Simulation summary

crystal	symmetry	system	functional	remark	result
4H-SiC	-	substitutional W impurity at the Si site (W_Si), 4H polytype, charge 0, spin 1, on the quasi-cubic site of Si, about C3v symmetry, nucleus: C with 4 Si at 1.88 to 1.89 Å, 4.88 Å from the atom with the most spin, mean of 3 alike	DD-PBE0 on HSE06 geometries	-	isotropic ¹³C hyperfine coupling a 2.18 MHz; axial ¹³C hyperfine coupling b (A∥ = a + 2b) 0.37 MHz; net spin on the atom (in its Voronoi cell) 0.006 electrons
C	Fd-3m	N on C's site, charge 0, spin 1/2, about C3v symmetry, nucleus: C with 4 C at 1.48 to 1.54 Å, 1.48 Å from the atom with the most spin, mean of 3 alike	hybrid DFT (HSE06)	-	isotropic ¹³C hyperfine coupling a -25.4 MHz; axial ¹³C hyperfine coupling b (A∥ = a + 2b) 0.93 MHz; net spin on the atom (in its Voronoi cell) -0.004 electrons; net s spin on the atom (in its PAW sphere) -0.004 electrons; net p spin on the atom (in its PAW sphere) -0.017 electrons
Si	-	substitutional Zn atom paired with a C interstitial defect (Zn_Si–C_i), charge -1, spin 1/2, about C2v symmetry, nucleus: C with 2 Si at 1.79 to 1.80 Å and 1 Zn at 1.94 Å, part of the defect and with the most spin	PBEsol on HSE06 geometries	a lower, rearranged state exists	isotropic ¹³C hyperfine coupling a 34.0 MHz; axial ¹³C hyperfine coupling b (A∥ = a + 2b) 33.9 MHz; net spin on the atom (in its Voronoi cell) 0.403 electrons
alpha-quartz SiO2	-	substitutional C impurity at the Si site paired with a substitutional C impurity at the Si site (C_Si–C_Si), charge +1, spin 1/2, about C1 symmetry, nucleus: C with 3 O at 1.27 to 1.28 Å, part of the defect, 3.99 Å from the atom with the most spin	PBEsol on HSE06 geometries	-	isotropic ¹³C hyperfine coupling a 0.00 MHz; axial ¹³C hyperfine coupling b (A∥ = a + 2b) 0.27 MHz; net spin on the atom (in its Voronoi cell) 0.000 electrons
beta-Si3N4	P63/m	C on Si's site next to C on Si's site, charge -1, spin 1/2, about C1 symmetry, nucleus: C with 3 N at 1.45 to 1.47 Å, part of the defect and with the most spin	r2SCAN on HSE06 geometries	this charge is never the stable one; in a test radical the isotropic part was over 25% off the all-electron value	isotropic ¹³C hyperfine coupling a 309 MHz; axial ¹³C hyperfine coupling b (A∥ = a + 2b) 77.1 MHz
α-Al2O3	-	substitutional C impurity at the O site (C_O), charge -1, spin 1/2, about C2 symmetry, nucleus: C with 4 Al at 1.88 to 1.97 Å, part of the defect and with the most spin	hybrid DFT (HSE06)	-	isotropic ¹³C hyperfine coupling a 28.4 MHz; axial ¹³C hyperfine coupling b (A∥ = a + 2b) 64.6 MHz; net spin on the atom (in its Voronoi cell) 0.733 electrons; net s spin on the atom (in its PAW sphere) 0.016 electrons; net p spin on the atom (in its PAW sphere) 0.360 electrons
monoclinic Ga2O3	-	substitutional C impurity at the O site paired with a substitutional N impurity at the O site (C_O–N_O), charge 0, spin 1/2, on the O site with 3 Ga at a mean 1.87 Å and the O site with 3 Ga at a mean 1.87 Å, about Cs symmetry, nucleus: C with 1 N at 1.43 Å and 3 Ga at 2.01 to 2.06 Å, part of the defect and with the most spin	DD-PBE0 on HSE06 geometries	this charge is never the stable one	isotropic ¹³C hyperfine coupling a 40.6 MHz; axial ¹³C hyperfine coupling b (A∥ = a + 2b) 49.0 MHz; net spin on the atom (in its Voronoi cell) 0.502 electrons
HfO2	Pca21	substitutional C impurity at the O site (C_O), charge -1, spin 1/2, on the O site with 4 Hf at a mean 2.18 Å, about C1 symmetry, nucleus: C with 4 Hf at 2.13 to 2.21 Å, part of the defect and with the most spin	r2SCAN on HSE06 geometries	the electron may be partly the host's own; in a test radical the isotropic part was over 25% off the all-electron value	isotropic ¹³C hyperfine coupling a 79.1 MHz; axial ¹³C hyperfine coupling b (A∥ = a + 2b) 60.4 MHz